Computed values

formula & space group & case & functional & remark & result \\
\hline
anatase cell of 8 TiO$_{2}$ units with gadolinium replacing 1 of the titanium atoms and 1 H in the interstices & - & most stable configuration found, fully relaxed cell, P1 symmetry, ideal anatase axes with a ≤ b & LDA & the same calculation in r2SCAN+rVV10 missed its lab check; the cell is polar, so this may be a frozen ferroelectric's response & relative contribution of the soft mode to the lattice dielectric constant along c 0.19 \\
S segregant at the N-terminated Ru(0001)/TiN(111) coincidence interface & - & 1 solute per 1.01 nm², 16:13 surface unit cell match, twist angle 13.9°, TiN strain 0.3% and 0.3% & RPBE & not checked against measurements; an idealized interface, with no sites tried inside the TiN & segregation energy at the most stable site, relative to a substitutional site in bulk Ru (negative = favorable segregation) -1.82 eV \\
polar orthorhombic (Pca21) HfO2 with Ca on 3.12% of the cation sites and Ta on 6.25% of the cation sites & - & stress-free, one quasi-random Hf29Ta2CaO64 cell, uniform polarization reversal with the polar and spacer layers swapping roles & r2SCAN & not checked against measurements & ΔE between final and initial polarization states, E$_{final}$ − E$_{initial}$, with dopants kept on their original sites -0.2 meV per formula unit; switched charge density along c divided by two (P$_{s}$) 52.1 μC/cm² \\
SiO$_{2}$/Si(001) (model 2) & - & Si dangling bond (backed by three Si, a model of the Pb1 centre) near the interface, 1.1 Å into the Si from interface 2, total charge 0, reaction: Si• + HF → Si-F + H & r2SCAN+rVV10 + transition-state theory with a kT/h prefactor & one path at one site in one model; the released atom ends up bonded, not free; an end point may not be fully relaxed; the products have a lower arrangement; not checked against measurements & decadic logarithm of the ZPVE-corrected rate constant of the reverse reaction in s⁻¹ at 125 °C -4.5; decadic logarithm of the ZPVE-corrected rate constant of the reverse reaction in s⁻¹ at 400 °C 2.8 \\
magnesium oxide & Fm-3m & iron incorporated on the magnesium sublattice, total magnetic moment 4 μB for q = 0 and 3 μB for q = -1 & HSE06 & such barriers missed their lab check, and real ones can be far lower & classical electron trapping barrier from configuration-coordinate potential energy curves, defect charge 0 before capture 0.10 eV; Marcus-theory energy barrier to electron capture, initial charge 0 0.10 eV \\
a-GaZnO (Ga:Zn = 1:1) & - & Zn atom (neighbours O at 1.90, 1.92 and 1.93 Å; nearest metal Ga at 3.20 Å; 2.56 Å from the defect) at an O vacancy holding one H (charge 0; as H on metal; the missing O was bonded to 2 Ga and 2 Zn; nearest metals Zn at 1.8 Å, Ga at 2.1 Å, Zn at 2.6 Å, Ga at 2.8 Å and Zn at 3.1 Å) & LAK on r2SCAN geometries & a learned potential made the glass; it may ionize in a larger cell; this form is never the stable one in HSE06 & integrated s spin density within the atom's PAW sphere 0.018 electrons; atomic p spin population (PAW sphere) 0.006 electrons; d spin density integrated over the atom's PAW sphere 0.000 electrons \\
MoOCl$_{3}$ + Si$_{2}$H$_{6}$ → Mo(SiH$_{3}$O)(SiH$_{3}$)Cl$_{3}$ (addition, gas phase) & - & - & PW6B95-D3(BJ)//ωB97X-D3(BJ) (ωB97X-V for some structures) & not checked against measurements & 298 K activation enthalpy for the doublet channel measured from the separated-reactant asymptote 62.4 kJ mol⁻¹ \\
reaction PtCl2(CO)2* + H* → PtCl(CO)2* + HCl* on Si-terminated PtSi(011) (axes b < a < c) precovered with 2.5 H per nm² & - & in-plane cell area 1.58 nm² & RPBE//rev-vdW-DF2 & the barrier may be too high, as the path starts above the reactants' lowest state; the clean surface's value is doubtful & ΔE$_{TS}$ relative to the clean surface (gas-phase reference for both) 0.24 eV \\
hydroxylated α-Al$_{2}$O$_{3}$(0001) (15.3 bridging OH/nm²) & - & O atom (in AlHO; bonded to H and Al) of the adsorbed product of the step (O)2AlMe* + H2O → (O)2Al(OH)* + CH4 (earlier: AlMe3 monomer binds at O-H and loses Me as CH4, then the grafted group loses Me as CH4 to another O-H), areal coverage of 0.73 per square nanometer & HSE06 ΔSCF on r2SCAN+rVV10 geometries & not checked against measurements; the product may have lower forms & O 1s CLS relative to O coordinated to 2 H in an isolated H$_{2}$O molecule -4.19 eV \\
clean β-Si$_{3}$N$_{4}$(0001) surface & - & C atom (in C4H9Si; bonded to 3 H and Si) of reacted SiMe4 (split into C4H9Si (on Si) and 3 × H (on N)), areal coverage of 0.67 per square nanometer & r2SCAN+rVV10 & the surface is metastable, as it has a lower form; other products may be lower & C-H bond distance 1.09 Å; C-Si bond distance 1.88 Å; height z (z = 0 at the top heavy atom of the adsorbate-free surface) 3.8 Å \\
Ga dangling bond with three N back-bonds plus an added O atom near the interface between Al$_{2}$O$_{3}$ and Al$_{0.25}$Ga$_{0.75}$N(0001) & - & at a depth of 0.8 Å in Al$_{0.25}$Ga$_{0.75}$N, measured from interface 1 between its Ga face (0001) and Al$_{2}$O$_{3}$ & HISS & one site in one model; a lower structure may be missing; the passivant also bonds to other atoms; the same calculation in HSE06 missed its lab check & thermodynamic charge transition level ε(+1/0) referenced to the Al$_{0.25}$Ga$_{0.75}$N valence band maximum 1.33 eV; thermodynamic charge transition level ε(0/-1) referenced to the Al$_{0.25}$Ga$_{0.75}$N valence band maximum 1.43 eV \\
the second transition state in the aqueous cleavage of the Si-H bond of Si-H on the dimer of a nine-atom cage cut from Si(100) and capped with H (a cluster model of silicon) by water (helped by NH3) & - & 3 further explicit waters, etchant at 1 mol/L, associative path; at this point: Si-H breaks and 2 H transfers & ωB97M-V/SMD//B3LYP-D4 & - & WBI of the Si–H bond to the leaving group 0.12; intrinsic atomic orbital (IAO) charge on the Si center 0.56 e; IAO-derived partial atomic charge on the H being displaced -0.41 e \\